Calculated properties

With DFT-LDA, we obtain for Sr$_4$Sn$_2$Sb$_3$P (No. 8) (remark: doubtful: it includes the strain energy of another functional's geometry) an alloy formation enthalpy from the Cmc21 parent compounds Sr$_2$SnSb$_2$ and Sr$_2$SnP$_2$ of 26.55 meV atom⁻¹.